formula & space group & method & small-sphere absorption in water over the 400–700 nm range [μm²/μm³] & small-sphere absorption in water over the 700–1350 nm range [μm²/μm³] \\
\hline
Sc4Ir2Si & R-3m & r²SCAN & 14 & 4.5 \\
cubic Pt-Au-Bi compound PtAuBi & F-43m, #216 & r²SCAN & 16 & 5.5 \\
orthorhombic Sr-Pt-Cu compound Sr2Pt5Cu5 & Pmmm, #47 & r²SCAN & 16 & 3.7 \\
orthorhombic Y-Zn compound Y3Zn & Immm, #71 & r²SCAN & 19 & 7.4 \\